{"formula": "Cr2MoGe6", "sg": "C222, #21", "xc": "HSE03", "remark": "doubtful: the step to a band edge, which was taken from another method's bands, may not hold here", "calculated energy gap [eV]": 0.71}